DFT results

Q: What does LDA give for Sc4PtNi2Ga (No. 166) (remark: doubtful: it includes the strain energy of another functional's geometry)?
A: The enthalpy of formation is -0.73 eV per atom.

Q: What does vdW-DF3-opt2 give for Sr4PdCuZn2 (No. 174) (remark: doubtful: it includes the strain energy of another functional's geometry)?
A: The enthalpy of formation is -0.32 eV per atom.

Q: What does r2SCAN+rVV10 give for Mo2OsTe4 (No. 2) (remark: doubtful: it includes the strain energy of another functional's geometry)?
A: The enthalpy of formation is -0.28 eV per atom.

Task: estimate the PBEsol result for ordered Mg0.5Zn0.5S0.75Se0.25 (No. 166).
Answer: enthalpy of formation -0.97 eV per atom

Task: estimate the PBEsol result for MgAg2SiTeSe3 (Cc).
Answer: enthalpy of formation -0.28 eV per atom

Task: estimate the r2SCAN result for Tl4CdHgSi2Se8 (P-42m).
Answer: enthalpy of formation -0.54 eV per atom

Task: estimate the HSE06 result for Pb2CoO2Cl2 (No. 139) (remark: doubtful: it includes the strain energy of another functional's geometry).
Answer: enthalpy of formation -1.23 eV per atom

Q: What does vdW-DF2 give for Zr8Ir5RhCo2 (No. 8) (remark: doubtful: it includes the strain energy of another functional's geometry)?
A: The enthalpy of formation is -0.73 eV per atom.

Task: estimate the TPSS result for Sn3Pb4SeTe6 (No. 12) (remark: doubtful: it includes the strain energy of another functional's geometry).
Answer: enthalpy of formation -0.39 eV per atom

Q: What does OFR2 give for MoPd3Si5 (No. 156) (remark: doubtful: it includes the strain energy of another functional's geometry)?
A: The enthalpy of formation is -0.09 eV per atom.

Task: estimate the LAK result for InSnO3 (No. 162).
Answer: enthalpy of formation -1.74 eV per atom

Q: What does r2SCAN give for CsTlCu2F4 (I222)?
A: The enthalpy of formation is -1.80 eV per atom.

Q: What does r2SCAN give for V5C6 (No. 65)?
A: The enthalpy of formation is 0.15 eV per atom.

Q: What does rev-vdW-DF2 give for ordered Sn0.75Si0.25SSe (No. 10)?
A: The enthalpy of formation is -0.41 eV per atom.

Task: estimate the HSE06 result for Co6NiPd (No. 6) (Pm order with 67% unlike pairs) (remark: doubtful: it includes the strain energy of another functional's geometry).
Answer: enthalpy of formation -0.09 eV per atom

Task: estimate the r2SCAN result for La2PO2 (No. 139).
Answer: enthalpy of formation -2.87 eV per atom

Q: What does SevenNet-l3i5 (machine-learned potential) give for TaPb2 (No. 70)?
A: The enthalpy of formation is 0.32 eV per atom.

Task: estimate the PBEsol result for Sr2LaRuO6 (No. 123).
Answer: enthalpy of formation -2.15 eV per atom

Q: What does AM05 give for Au5Zn (No. 189)?
A: The enthalpy of formation is -0.09 eV per atom.

Q: What does MACE-MPA-0 (machine-learned potential) give for CuAs3O8 (No. 12)?
A: The enthalpy of formation is -1.14 eV per atom.

Q: What does LDA give for Ti3SiGe (No. 63)?
A: The enthalpy of formation is -0.48 eV per atom.

Task: estimate the r2SCAN result for AuHg2InS4 (Pmn21).
Answer: enthalpy of formation -0.34 eV per atom

Q: What does SCAN+rVV10 give for CsPF4 (C2) (remark: doubtful: it includes the strain energy of another functional's geometry)?
A: The enthalpy of formation is -2.72 eV per atom.

Q: What does MACE-MPA-0 (machine-learned potential) give for SrAuSe2 (No. 12)?
A: The enthalpy of formation is -1.01 eV per atom.

Task: estimate the LDA result for IrSeF (No. 156).
Answer: enthalpy of formation -0.76 eV per atom

Task: estimate the BLYP result for Hg2CuTi-type Ti2FeGa (remark: doubtful: it includes the strain energy of another functional's geometry).
Answer: enthalpy of formation -0.08 eV per atom

Task: estimate the r2SCAN result for CrPt6Au (No. 123) (spins ferromagnetic).
Answer: enthalpy of formation -0.15 eV per atom

Task: estimate the HSE06+D3(BJ) result for GeF2O3S2 (No. 152) (remark: doubtful: it includes the strain energy of another functional's geometry).
Answer: enthalpy of formation -1.20 eV per atom

Q: What does HSE06 give for TaRuCoPt (No. 47) (remark: doubtful: it includes the strain energy of another functional's geometry)?
A: The enthalpy of formation is -0.39 eV per atom.

Task: estimate the HSE06 result for MgBePbSiAs4 (No. 5).
Answer: enthalpy of formation -0.22 eV per atom

Task: estimate the PBEsol result for InSbF6 (No. 148).
Answer: enthalpy of formation -2.20 eV per atom

Task: estimate the HSE06+D3(BJ) result for ordered Mg2SI1.5Br0.5 (No. 8).
Answer: enthalpy of formation -1.64 eV per atom